Calculated properties

Cu2ZnSiTe2Se2 (space group P1) by PET-OMAD-S (machine-learned potential) => shear modulus (Hill average) 26.38 GPa, Young's modulus (Hill average) 69.37 GPa, highest zone-centre vibration of the computed cell 386.2 cm⁻¹, energy of mixing from Cu2ZnSiTe4 and Cu2ZnSiSe4 in the P1 structure 9.959 meV/atom, Poisson's ratio (Hill average) 0.315, longitudinal speed of sound in a polycrystal 4.160 km/s
trigonal HfTa3C2 (space group P-3m1) by MACE-MPA-0 (machine-learned potential) => shear modulus (Hill average) 90.36 GPa, Young's modulus (Hill average) 237.9 GPa, elastic constant C11 406.1 GPa, elastic constant C12 138.0 GPa, elastic constant C13 127.9 GPa, elastic constant C33 351.4 GPa
triclinic ordered AgInTe1.75Se0.25 (space group P1) by MACE-MPA-0 (machine-learned potential) => shear modulus (Hill average) 10.13 GPa, Young's modulus (Hill average) 27.61 GPa, highest zone-centre vibration of the computed cell 185.6 cm⁻¹, energy of mixing from AgInTe2 and AgInSe2 in the P21 structure 0.105 meV/atom, Poisson's ratio (Hill average) 0.363, longitudinal speed of sound in a polycrystal 2.898 km/s
orthorhombic V5PtC2 (space group Immm) by MACE-MPA-0 (machine-learned potential) => shear modulus (Hill average) 79.62 GPa, Young's modulus (Hill average) 217.8 GPa, Poisson's ratio (Hill average) 0.368, longitudinal speed of sound in a polycrystal 6.687 km/s, transverse speed of sound in a polycrystal 3.055 km/s, elastic Debye temperature 453.8 K
orthorhombic ordered Cd0.2Hg0.4Zn0.4Se (space group Imm2) by DFT (PBEsol) => shear modulus (Hill average) 18.68 GPa, Young's modulus (Hill average) 50.46 GPa, Poisson's ratio (Hill average) 0.351, longitudinal speed of sound in a polycrystal 3.497 km/s, transverse speed of sound in a polycrystal 1.676 km/s, elastic Debye temperature 189.5 K
rhombohedral RhBiS2 (space group R-3m) by PET-OMat-S (machine-learned potential) => shear modulus (Hill average) 17.30 GPa, Young's modulus (Hill average) 48.42 GPa, elastic constant C11 123.9 GPa, elastic constant C12 64.80 GPa, elastic constant C13 38.86 GPa, elastic constant C33 194.7 GPa
monoclinic ordered InTe0.25Se0.375S0.375 (space group Cm) by rVV10 => shear modulus (Hill average) 12.24 GPa, Young's modulus (Hill average) 31.93 GPa, Poisson's ratio (Hill average) 0.304
Mo3PdSe8 (space group R-3) by SevenNet-l3i5 (machine-learned potential) => shear modulus (Hill average) 33.32 GPa, Young's modulus (Hill average) 91.28 GPa, highest zone-centre vibration of the computed cell 211.9 cm⁻¹, energy of mixing from PdSe2 and MoSe2 in the Pa-3 structure -19.41 meV/atom, Poisson's ratio (Hill average) 0.370, longitudinal speed of sound in a polycrystal 4.790 km/s